DFT results

PHF<sub>2</sub> in P2<sub>1</sub>2<sub>1</sub>2<sub>1</sub>, #19, -1.5% biaxial strain in the (001) plane; vdW-DF-cx; strain energy 0.743 meV per atom; average of the two in-plane principal stresses (tension taken as positive) -0.673 GPa